C dangling-bond centre (C adatom over second-layer C, three Si neighbours) near the SiO₂ interface of polar-face 4H-SiC, 0.5 Å into the amorphous SiO2 from interface 1, the Si face, (0001), of 4H-SiC against SiO2, total charge +1, reaction: among the atoms of C-H + H on an anion, a step that breaks C-H and C-H and forms C-C, Si-C and H-H
functional: r2SCAN
remark: one path at one site in one model; a more direct path may be much lower; more than one step, with one saddle converged; only H's modes are counted, with one too many at the saddle; the same calculation in HSE06 missed its lab check
zero-point correction to the forward barrier (with hydrogen): -0.208 eV
zero-point correction to the forward barrier (with deuterium): -0.147 eV
zero-point correction to the reverse barrier (with hydrogen): 0.020 eV
zero-point correction to the reverse barrier (with deuterium): 0.014 eV
zero-point correction to the reaction energy (with hydrogen): -0.228 eV
zero-point correction to the reaction energy (with deuterium): -0.161 eV

monoclinic HfO2 [P21/c], Nb on Hf's site next to Sn on Hf's site, in its lowest form at each charge
functional: DD-r2SCAN
remark: the supercell may bias an open shell's anisotropy; not checked against measurements
slope of the formation energy with tensile biaxial strain in the (001) plane (charge 0): 73 meV/%
slope of the formation energy with tensile strain under uniaxial stress along [100] (charge 0): 11 meV/%

3-atom Nb cluster on the β-Si₃N₄(101̄0) surface with NH₂ and NH groups at 4.5 and 4.5 per nm², respectively, unreacted with the surface
functional: r2SCAN+rVV10
remark: this method missed its lab check; may include a change of the surface itself; rests on an intact structure that is metastable against reacting with the surface; the flat form isn't level
energy of the heaped or upright form less the flat-lying form: 0.46 eV

single magnesium adatom at an A-type step, with its square microfacet, on Au(111)
functional: transition-state theory on PBEsol with r2SCAN+rVV10's prefactor
remark: the same calculation in r2SCAN+rVV10 missed its lab check on barriers; the adatom is metastable, as it's lower once it enters or rearranges the surface; the prefactor is assumed, and may be tenfold off
rate per path of descending the step by exchange (25 °C): 1.3e+10 s⁻¹
rate per path of descending the step by exchange (100 °C): 3.5e+10 s⁻¹